First-principles data

Pb2SeTe [Pmn21], (110) surface, 12.6 Å film
functional: PBEsol
surface energy: 0.4 J/m²

tetragonal Cu$_{5}$Al$_{4}$ (110) surface [I4/mmm, #139], 11.1 Å film
functional: PET-MAD-S 1.6 (machine-learned potential)
surface energy: 1.5 J/m²

Ga2AsSb [P21], (001) surface, 10.9 Å film
functional: PBEsol
surface energy: 0.5 J/m²

rhombohedral Pt$_{2}$CuIn$_{4}$ (11$\bar{2}$0) surface [R$\bar{3}$m, #166], 10.7 Å film
functional: LDA
remark: doubtful: it includes the strain energy of another functional's geometry
surface energy: 1.2 J/m²

tetragonal CaMnAsH (100) surface [P4/nmm, #129], 3.8 Å film
functional: LDA
remark: doubtful: it includes the strain energy of another functional's geometry
surface energy: 1.4 J/m²

tetragonal BaAu$_{2}$BiSb (100) surface [P4/nmm, #129], 7.4 Å film
functional: PBEsol
surface energy: 0.6 J/m²

hexagonal Ta$_{4}$AuSiC$_{2}$ (11$\bar{2}$0) surface [P$\bar{6}$m2, #187], 4.8 Å film
functional: PBEsol
surface energy: 2.7 J/m²

rhombohedral MgSc$_{2}$Hf (10$\bar{1}$0) surface [R$\bar{3}$m, #166], 4.6 Å film
functional: PBEsol
surface energy: 1.4 J/m²

Sc3SiSe2 [Immm], (100) surface, 7.6 Å film
functional: MS-PBEl
remark: doubtful: it includes the strain energy of another functional's geometry
surface energy: 1.1 J/m²

tetragonal CsAgCl$_{2}$ (100) surface, 12.4 Å film
functional: r2SCAN
surface energy: 0.2 J/m²

Ba4BiI5 [Immm], (100) surface, 7.7 Å film
functional: r2SCAN+SOC
remark: doubtful: it includes the strain energy of another functional's geometry
surface energy: 0.4 J/m²

zincblende BP (110) surface [F$\bar{4}$3m, #216], 14.4 Å film
functional: PBEsol
surface energy: 2.2 J/m²

orthorhombic AgCoF$_{4}$ (010) surface [Cmmm, #65], 10.9 Å film
functional: PBEsol
remark: not the ground state
surface energy: 0.2 J/m²

tetragonal MnFe$_{2}$B (110) surface [I$\bar{4}$, #82], 11.8 Å film
functional: PET-OMat-S (machine-learned potential)
surface energy: 2.5 J/m²

orthorhombic TiIn$_{2}$ (100) surface [Cmmm, #65], 4.2 Å film
functional: r2SCAN
surface energy: 1.1 J/m²

trigonal CuZnOS (11$\bar{2}$0) surface [P3m1, #156], 6.6 Å film
functional: r2SCAN
remark: doubtful: it includes the strain energy of another functional's geometry
surface energy: 0.6 J/m²